Computed values

* reaction GeHFCl(g) → GeFCl(g) + H(g): CCSD(T)//ωB97X-D3(BJ) (remark: not checked against measurements) energy required to break the bond at T = 0 K 1.16 eV
* InF₃(011̄2) surface, ligand transfer F* + AlCl(CH3)2 → Cl* + AlF(CH3)2, which hands Cl to a top In atom (originally bonded to 6 F), surface unit cell of 1.17 nm²: rev-vdW-DF2//r²SCAN+rVV10 (remark: r2SCAN+rVV10 missed its lab check on barriers; a higher saddle may lie on the way; a lower path may exist; other bonds change too; the barrier may be largely the molecule's release from another site; the saddle may be that of another motion) reverse barrier height referenced to the adsorbed products 1.80 eV, overall activation barrier including product desorption (maximum energy increase from any state to a subsequent one) 2.47 eV
* alpha-germanium, interstitial Ge, at the measured lattice, charge +1, spin 1/2, about Cs symmetry, nucleus: Ge with 4 Ge at 2.41 to 2.44 Å, 7.33 Å from the atom with the most spin: r²SCAN on HSE06 geometries (remark: this charge is never the stable one) integrated spin magnetization in the atom's Voronoi volume 0.029 electrons
* MgO (space group Fm-3m), interstitial O, charge 0, atom: O with 6 Mg at 2.05 to 2.17 Å and 1 O at 2.53 Å, 3.7 Å from the defect: r²SCAN ΔSCF (remark: such values missed their lab check) change in oxygen 1s binding energy from its perfect-crystal value -0.24 eV, initial-state contribution to the O 1s core-level shift relative to the perfect crystal -0.23 eV, final-state term of the O 1s CLS (referenced to the defect-free bulk) -0.01 eV
* isolated neutral N–In diatomic system, lowest state found, φ defined by V(r) = (Z_1Z_2e²/4πε_0r)φ(r): scalar-relativistic r²SCAN (remark: not checked against measurements) screening function of the repulsive pair potential at 0.45 Å 0.0880, screening function of the repulsive pair potential at 0.5 Å 0.0724, screening function of the repulsive pair potential at 0.6 Å 0.0482, screening function of the repulsive pair potential at 0.7 Å 0.0323, screening function of the repulsive pair potential at 0.8 Å 0.0221, screening function of the repulsive pair potential at 0.9 Å 0.0153
* gaseous SiCl2(OtBu)⁻, singlet, anion of: (tert-butoxo)dichlorosilicon: ωB97X-D3(BJ) zero-point vibrational energy (ZPVE) 3.524 eV
* amorphous SiO₂ with a surface OH concentration of 4.1 × 10¹⁴ cm⁻², etch step (*O)3Si(OH) + HF(g) → (*O)3SiF + H2O(g) (HF replacing OH), Si site, starting Si-O bonds (Å): 1.59, 1.61, 1.64, 1.65, cell 1.45 nm²: transition-state theory on HSE06-D3(BJ)//r²SCAN+rVV10 (remark: r2SCAN+rVV10 missed its lab check on barriers; a lower path may exist; one patch of a glass that a learned potential made; one site of one small amorphous model; the surface is metastable, as it has a lower form) common logarithm of the reaction frequency per free site in s⁻¹ at 250 °C, gas supplied at 1 Torr -5.8, common logarithm of the reaction frequency per free site in s⁻¹ at 600 °C, gas supplied at 1 Torr -2.5, log10 k (k in s⁻¹) at 25 °C, starting from the adsorbed state -12.5, log10 k (k in s⁻¹) at 250 °C, starting from the adsorbed state -1.7, log10 k (k in s⁻¹) at 600 °C, starting from the adsorbed state 4.1
* Al5W (space group P6322): DFT-PBEsol lattice constant a 4.8751 Å, cell length c 8.829 Å
* amorphous indium gallium zinc oxide with an atomic ratio of In:Ga:Zn = 5:1:6, H atom (neighbours Ga at 1.65 Å (which has 3 O), In at 1.88 Å (4 O); nearest O at 2.72 and 2.77 Å) at an O vacancy holding two H (charge +1; as two H on metals; the missing O was bonded to 2 In and 1 Ga; nearest metals Ga at 1.7 Å, In at 2.1 Å, Zn at 3.1 Å, In at 3.3 Å and Zn at 3.3 Å): LAK on r²SCAN geometries (remark: a learned potential made the glass; the structure isn't a minimum in HSE06; this form is never the stable one in HSE06) ¹H Fermi contact hyperfine coupling 1.5 MHz, ¹H HFCC (smallest-magnitude principal component) -0.2 MHz, second-strongest principal hyperfine coupling to the hydrogen-1 nucleus -1.1 MHz, strongest principal hyperfine coupling to the hydrogen-1 nucleus 5.9 MHz
* Ta substituting for one Al atom in the top layer of Al/Rh-terminated RhAl(110): rev-vdW-DF2 (remark: this method missed its lab check on pure metals) substitution energy of Ta for Al relative to bulk Ta and bulk Al 1.39 eV, segregation energy relative to the equivalent site 4.3 Å below the surface (negative if this site is favored) -0.12 eV
* gaseous diethoxy(methyl)silane (SiHMe(OEt)2), Si atom (bonded to H, 2 O and C), isolated molecular species: PBEsol ΔSCF on r²SCAN+rVV10 geometries Si 2p3/2 ionization potential (IP, relative to vacuum, aligned to one experimental line) 106.90 eV, shift in Si 2p3/2 core ionisation energy relative to silicon attached to 4 H in SiH₄ gas -0.20 eV
* perovskite SrTiO₃ with 1 Ti replaced by Hf in a supercell of 4 formula units, +2% biaxially strained (110) layer, P1 symmetry, pseudocubic setting with a ≤ b, single domain, fixed cell at 0 K: DFT-PBEsol (remark: the same calculation in r2SCAN+rVV10 missed its lab check; for one orientation of the dopants; seems to include a switch that may be irreversible; the cell is polar, so this may be a frozen ferroelectric's response; omits the quantum motion that keeps real SrTiO3 non-polar) secant permittivity along the film normal between ±1 MV/cm 147, field-induced polarization perpendicular to the film at 1 MV/cm, for the stiffer field polarity 6.72 μC cm⁻², energy-storage density W at 1 MV/cm normal to the film in the stiffer sense 3.39 J/cm³
* aqueous cleavage of the Si-O bond of Si(CH3)-O at a corner of the cage Si4O6, whose other corners bear H (a cluster model of a low-k organosilicate) by H3PO4, 3 additional explicit water molecules, 1 M etchant, associative mechanism: ωB97M-V/SMD//B3LYP-D4 (remark: this method missed its lab check) gas-phase electronic contribution to ΔG‡ at 25 °C -55.2 kJ/mol, implicit-solvent correction to the activation free energy at 25 °C 64.6 kJ/mol, contribution of the zero-point energy change to the free energy of activation at 25 °C 0.9 kJ/mol, thermal enthalpy contribution to the Gibbs free energy of activation at 25 °C -2.5 kJ/mol, ΔG‡ − ΔH‡ at 25 °C (entropic term, −TΔS‡) 63.9 kJ/mol
* solid Al(C19H36N3)Cl2 (C19H36N3 has SMILES CC(C)N(C(=NC1CCCCC1)[N-]C1CCCCC1)C(C)C), molecular solid, space group: C2/c, formula units per primitive cell: 2: r²SCAN+rVV10//rev-vdW-DF2 (remark: the same calculation in rev-vdW-DF2 missed its lab check on differences between like compounds) static sublimation energy without vibrational contributions 161.1 kJ/mol, heat of sublimation at 298 K (approximated as static energy − 2RT) 156.1 kJ/mol
* gaseous VS2, name: vanadium disulfide: ωB97X-D3(BJ) Hirshfeld charge q(V) 0.49 e, per-atom S Hirshfeld charge -0.25 e, Hirshfeld ρs(V) 1.38, Hirshfeld atomic spin population of each S -0.19
* ferroelectric t-PbTiO₃(001) (P4mm) between (001)-oriented platinum plates with no voltage across them, 17 cation planes thick, ending in PbO, fcc Pt strained to fit the film, single domain, with Ba in place of all the outermost cations at its top interface, polarized toward the top interface, planes counted from the interface that the polarization points away from: r²SCAN+rVV10 (remark: not checked against measurements) layer-resolved out-of-plane cation–anion polar shift (cation layer 7) 0.34 Å, layer-resolved out-of-plane cation–anion polar shift (cation layer 8) 0.26 Å, layer-resolved out-of-plane cation–anion polar shift (cation layer 9) 0.33 Å, layer-resolved out-of-plane cation–anion polar shift (cation layer 10) 0.26 Å, layer-resolved out-of-plane cation–anion polar shift (cation layer 11) 0.34 Å, layer-resolved out-of-plane cation–anion polar shift (cation layer 12) 0.26 Å
* AlN(101̄0) with Al-OH and N-H surface groups, one on each top Al and N atom, reaction O-H* + MoO2Cl2 → O-MoO2Cl* + HCl (first ligand exchange), surface cell area 0.93 nm²: r²SCAN+rVV10 d(H–Cl) at the TS (bond formed) 1.45 Å, d(Mo–O) at the TS (bond formed) 1.96 Å, TS bond length of the O–H bond that is cleaved 1.34 Å, TS bond length of the Mo–Cl bond that is cleaved 3.09 Å, lower bound on the imaginary frequency of the transition state 363 cm-1
* Ru interstitial in a-Nb₂O₅, charge state q = +3, lowest-energy site per supercell, averaged over supercells: DFT-r2SCAN (remark: this method missed its lab check; a learned potential made the glass) shortest interatomic distance from Ru 1.96 Å
* isolated neutral As–W diatomic system, state: lowest found, energy reference: free atoms: scalar-relativistic ωB97M-V (remark: not checked against measurements) interaction energy at a separation of 0.35 Å 8406.0 eV, interaction energy at a separation of 0.4 Å 5710.5 eV, interaction energy at a separation of 0.45 Å 4016.5 eV, interaction energy at a separation of 0.5 Å 2888.5 eV, interaction energy at a separation of 0.6 Å 1517.3 eV, interaction energy at a separation of 0.7 Å 834.1 eV
* wurtzite Al0.67Sc0.33N with Mg on 4.17% of the cation sites and O on 4.17% of the anion sites, stress-free, one quasi-random Al30Sc16Mg2N46O2 cell, uniform polarization reversal through the layered hexagonal structure: HSE06 on r²SCAN+rVV10 geometries (remark: not checked against measurements) polarization switching barrier 69.2 meV per formula unit
* gas-phase ion-pair formation e⁻ + SeHEt → SeH⁻ + C2H5⁺ + e⁻: PBE0-D3(BJ)//ωB97X-D3(BJ) (remark: not checked against measurements) thermodynamic threshold (T = 0 K) 8.66 eV
* Ru(0001) slab, initially bare, with O surface coverage of 15.9 atoms per square nanometre, reaction H2O(g) → O(surface) + H2(g), surface unit cell of 0.76 nm²: r²SCAN+rVV10 (remark: this method missed its lab check) mean ΔE_rxn from zero up to this coverage 0.04 eV
* hexagonal Li-Ir compound LiIr (space group P6̄m2, No. 187), DFT-r2SCAN optimised crystal structure: r²SCAN+SOC + Boltzmann transport with a constant mean free path (remark: the same calculation in r2SCAN missed its lab check; so anisotropic that a polycrystal's value can lie far from the mean; numerically unsure, as it hardly conducts in one direction) normal Hall coefficient at 295 K (low field along a, negative for n-type conduction) -3.47 ×10⁻¹⁰ m³/C, weak-field ordinary Hall constant at 295 K for a c-axis field (positive if hole-like) -0.999 ×10⁻¹⁰ m³/C, direction-averaged ordinary low-field Hall coefficient RH at 295 K (negative for electrons) -2.65 ×10⁻¹⁰ m³/C
* inward diffusion of S at the Rh(111) surface, 1.8 S atoms/nm², from its most stable site up to 2.15 Å deep to that 2.15 to 4.3 Å deep: RPBE + harmonic transition-state theory on rescaled rev-vdW-DF2 geometries and vibrations (remark: not checked against measurements; a host atom moved far off its site; rough, as the saddle is mainly a motion of other atoms; the saddle leads to a state with a displaced host atom) log₁₀(k/s⁻¹) at 200 °C -13.4, log₁₀(k/s⁻¹) at 300 °C -8.8, log₁₀(k/s⁻¹) at 400 °C -5.6